At the ωB97M-V//r2SCAN+rVV10 level, the reaction InCH3(g) → InCH3* (adsorption of a growth species) on clean β2(2×4) reconstruction of GaAs(001) (2.55 nm² cell) (remark: not checked against measurements) shows an energy change on adsorption ΔE of -1.84 eV.

At the PBEsol level, Sb-substituted polar orthorhombic Hf<sub>0.5</sub>Zr<sub>0.5</sub>O<sub>2</sub> with Sb on 18.8% of cation sites and 4.69% of the O sites vacant to compensate it (stress-free, one quasi-random Hf13Zr13Sb6O61 cell, single domain, axis 1 the long one and 3 along the polarization as counted from fluorite) (remark: not checked against measurements) shows a stiffness tensor element c<sub>11</sub> of 274 GPa, a stiffness tensor element c<sub>22</sub> of 290 GPa, a stiffness tensor element c<sub>33</sub> of 298 GPa, a stiffness tensor element c<sub>23</sub> of 107 GPa, a stiffness tensor element c<sub>13</sub> of 85 GPa and a stiffness tensor element c<sub>12</sub> of 106 GPa.